Computed values

| formula | space group | theory | calculated bandgap [eV] | experiment |
|---|---|---|---|---|
| triclinic Ti₈RuCu₂Te | P1̄ | HSE06+D3 | 0.00 | - |
| monoclinic NaNiO₂ | C2/c | HSE06 | 1.49 | - |
| La2HfO4 | P3m1 | r2SCAN+rVV10 | 0.00 | - |
| Co2BeSi | Fm-3m | r2SCAN | 0.00 | - |
| orthorhombic Sr₅GeAs₂ | Pnma | HSE06 | 0.63 | - |
| monoclinic BiMg₂Se₃F | P2₁/c | r2SCAN+rVV10 | 1.47 | - |
| monoclinic VO₂ | C2/c | r2SCAN | 0.07 | VO2 (P21/c): band gap 0.6 eV (298 K) |
| monoclinic Ba₃RuP₃ | C2/m | r2SCAN | 0.00 | - |
| zircon-type LuPO₄ | I4₁/amd | DD-r2SCANH with spin-orbit coupling | 9.86 | band gap 8.3 eV |
| monoclinic Ag₂TeO₃ | P2₁/c | r2SCANh | 2.94 | - |
| monoclinic Sr₂ZnGeS₅ | P2₁/c | r2SCAN+rVV10 | 2.64 | - |
| orthorhombic Zn₂Ti₃O₈ | Cmce | DD-RSH-CAM with spin-orbit coupling | 5.56 | - |
| rhombohedral MoAgAsS | R3m | r2SCANh | 0.99 | - |
| orthorhombic Sr₂Mo₂N₅ | Pmm2 | r2SCAN | 0.00 | - |
| rhombohedral CoAlCrBSe₆ | R3 | r2SCAN+rVV10 | 0.00 | - |
| cubic RbPaS₃ | Pm3̄m | DD-r2SCANH with spin-orbit coupling | 2.12 | - |
| Nb2Cr4C3 | Pmma | r2SCAN | 0.00 | - |
| cubic LaPtCu₄ | F4̄3m | r2SCAN | 0.00 | - |
| monoclinic WO₂ | - | r2SCAN+U | 1.11 | - |
| trigonal Pd₈Si | P3̄1m | r2SCAN | 0.00 | - |
| RbCdAs | P4/nmm | HSE06 | 0.83 | - |
| orthorhombic Rb₂LaF₅ | Pnma | PBE0 | 9.32 | - |
| rhombohedral NaSrOsTcO₆ | R3 | r2SCAN | 0.79 | - |
| triclinic Cu₂IrO₄ | P1̄ | r2SCAN | 0.00 | - |
| Tl2BeSnTe4 | I-42m | G0W0 with spin-orbit coupling | 1.06 | - |
| monoclinic Cr₃Ti₅O₁₆ | Cm | r2SCAN+U | 0.28 | - |
| trigonal SiB₂O₅ | P3₁21 | HSE06 | 8.38 | - |
| monoclinic YSc₃O₆ | P2₁/m | HSE06 | 4.27 | - |
| SrBiNbO5 | Pca21 | r2SCAN | 2.50 | - |
| rhombohedral CoAl₃O₆ | R3 | r2SCAN | 2.43 | - |
| triclinic Mn₆UO₁₂ | P1̄ | HSE06 | 2.48 | - |
| triclinic InAlSn₃N₄ | P1 | r2SCAN+rVV10 | 0.00 | - |